DFT results

formula; space group; case; functional; substitutional energy [eV]
L12 TiIr3; Pm-3m; As substituting for Ir, 1 in 24; SevenNet-l3i5 (machine-learned potential); 1.13
Li2Ag2TiS4; I-42m; Sb substitutional on Ti, sublattice concentration 1/4; hybrid DFT (HSE06); 5.84